Computed values

| formula | space group | case | functional | remark | result |
|---|---|---|---|---|---|
| rhombohedral Ti3CrN4 | #166 | v_Cr^0 defect, periodic cell with 32 atoms | PBEsol+DMFT | - | largest long-lived d-shell local moment in the paramagnetic state 1.874 Bohr magnetons; highest instantaneous on-site magnetic moment of the d electrons 2.428 Bohr magnetons |
| Zr2Co2Sn | - | (100)-oriented film, film thickness ~11 Å, plane indexed on the ordered lattice, Ir replacing the outermost Co atoms | PBEsol+DMFT | - | largest long-lived d-shell local moment in the paramagnetic state 0.142 Bohr magnetons; highest instantaneous on-site magnetic moment of the d electrons 1.424 Bohr magnetons; ratio of the quasiparticle effective mass to the band mass 1.142 |
| orthorhombic LaCo2Pt3 | #65 | - | PBEsol+DMFT | - | largest long-lived d-shell local moment in the paramagnetic state 1.294 Bohr magnetons; highest instantaneous on-site magnetic moment of the d electrons 1.781 Bohr magnetons; ratio of the quasiparticle effective mass to the band mass 3.095 |
| paramontroseite vanadium(IV) oxide | - | - | PBEsol+DMFT | - | largest long-lived d-shell local moment in the paramagnetic state 0.703 Bohr magnetons; highest instantaneous on-site magnetic moment of the d electrons 1.586 Bohr magnetons |
| hexagonal triiron silicide(0001) surface | #194 | 4.1 Å thick | PBEsol+DMFT | - | largest long-lived d-shell local moment in the paramagnetic state 1.441 Bohr magnetons; highest instantaneous on-site magnetic moment of the d electrons 2.191 Bohr magnetons; ratio of the quasiparticle effective mass to the band mass 3.325 |
| MoCuAl4 | P4/mmm | Cr substituting for Mo, 1 in 4 | PBEsol+DMFT | - | largest long-lived d-shell local moment in the paramagnetic state 3.436 Bohr magnetons; highest instantaneous on-site magnetic moment of the d electrons 3.687 Bohr magnetons |
| rhombohedral MnSnIn4S8 | #160 | v_In^0 defect (6-fold site), periodic cell with 28 atoms | PBEsol+DMFT | not the ground state | largest long-lived d-shell local moment in the paramagnetic state 3.897 Bohr magnetons; highest instantaneous on-site magnetic moment of the d electrons 4.022 Bohr magnetons |
| rhombohedral Fe2Ir3(10-11) surface | #166 | 6.9 Å thick | PBEsol+DMFT | - | largest long-lived d-shell local moment in the paramagnetic state 2.684 Bohr magnetons; highest instantaneous on-site magnetic moment of the d electrons 2.882 Bohr magnetons |